Simulation summary

Within PBE, In substituting for Ge in Ge3Si3N8 in P-6 (1 in 6) (remark: doubtful: the moment doesn't fit the electron count, so bands are partly filled on this k-mesh) is found to have a total magnetization of the cell of 0.844 μ_B and a highest spin moment of any atom of 0.100 μ_B.
Within AM05, a neutral Se-on-S antisite in a sheet of HfSSe (36-atom cell) is found to have a valence band maximum below the vacuum level of 5.76 eV.
Within PET-OMat-S (machine-learned potential), Co₂Ni₃Cu₂ in R3m is found to have an atomic volume of 11.0 Å³/atom.
Within optB86b-vdW, Mo₂SSe₃ in P2₁/m (remark: doubtful) is found to have an electron band mass of 0.55 mₑ.